CsK₄CuO₂Se (P4/mmm, No. 123) by PBEsol -> bulk modulus B0 26 GPa
SnSbSe (Pmn2₁, No. 31) by PET-MAD-S 1.6 (machine-learned potential) -> bulk modulus B0 39 GPa
Ru-Rh-In-Sn compound RuRhInSn (F4̄3m, No. 216) by HSE06 -> bulk modulus B0 185 GPa
GaAlPN (P4̄m2, No. 115) by PBEsol -> bulk modulus B0 122 GPa
TiSi₃C₄ (Amm2, No. 38) by PBEsol -> bulk modulus B0 203 GPa
Ca-Mg-Au-Al compound CaMgAuAl (Cmc2₁, No. 36) by PBEsol -> bulk modulus B0 59 GPa
CuNiIn3 (P3m1) by PET-OMat-S (machine-learned potential) -> bulk modulus B0 75 GPa
nickel silver telluride NiAgTe (P4/nmm, No. 129) by MACE-MPA-0 (machine-learned potential) -> bulk modulus B0 63 GPa
potassium indium sulfide KInS₂ (R3m, No. 160) by r2SCAN -> bulk modulus B0 50 GPa
Ta-Cu compound TaCu₂ (I4/mmm, No. 139) by PBEsol -> bulk modulus B0 184 GPa
yttrium tungsten nitride YWN₃ (Pm, No. 6) by PET-MAD-S 1.6 (machine-learned potential) -> bulk modulus B0 118 GPa
YLiSTe (R3̄m, No. 166) by PET-OMAD-S (machine-learned potential) -> bulk modulus B0 48 GPa
GaAl3N3P (Amm2) by r2SCAN -> bulk modulus B0 157 GPa
Sn4MgSe2Te3 (R3m) by MACE-MPA-0 (machine-learned potential) -> bulk modulus B0 31 GPa
WTa2Mo3 (Cmm2) by PBEsol -> bulk modulus B0 261 GPa
Co-Ni compound CoNi₇ (Cmmm, No. 65) by PBEsol (remark: doubtful: it relaxed to a cell whose proportions differ from the given one's by over 8%) -> bulk modulus B0 231 GPa
germanium (I4/mmm, No. 139) by PBEsol -> bulk modulus B0 73 GPa [experimental value: Ge (Fd-3m): bulk modulus 77.2 GPa (isothermal)]
titanium cobalt boride TiCo₃B (Pm3̄m, No. 221) by BEEF-vdW -> bulk modulus B0 210 GPa
SrMgAgSi2 (I-4m2) by PBEsol -> bulk modulus B0 67 GPa
Ti-Zr-Ni compound Ti₂ZrNi (P4/mmm, No. 123) by PBEsol -> bulk modulus B0 130 GPa
Al₃P₂As (P3m1, No. 156) by PBEsol -> bulk modulus B0 82 GPa
Mg-Nb-Ga compound MgNbGa₂ (P4/mmm, No. 123) by r2SCAN -> bulk modulus B0 110 GPa
HfRu2In (P4/mmm) by PET-OMat-S (machine-learned potential) -> bulk modulus B0 181 GPa
SrSiP₂ (I4̄2d, No. 122) by HISS -> bulk modulus B0 63 GPa